First-principles data

Compound; Space group; System; Theory; Result
tetragonal PbTiO3; P4mm; +0.75% uniaxial strain along [110]; DFT-PBEsol; "energy relative to the unstrained cell 0.363 meV/atom; uniaxial stress, positive in tension 1.134 GPa"
SrCaSi; P42/mmc; -; SevenNet-0 (machine-learned potential); "shear modulus (Hill average) 12.28 GPa; Young's modulus (Hill average) 32.81 GPa; elastic constant C11 50.09 GPa; elastic constant C12 31.19 GPa; elastic constant C13 18.89 GPa; elastic constant C33 62.06 GPa"
Cu; Fm-3m; +2% uniaxial strain along [001]; HISS; "density of states within about 0.2 eV of the Fermi level 0.209 states/eV per atom; mean Fermi velocity 15.55 10⁵ m/s"
TaPd2; Cmcm; -; SOGGA; density of states within about 0.4 eV of the Fermi level 0.589 states/eV per atom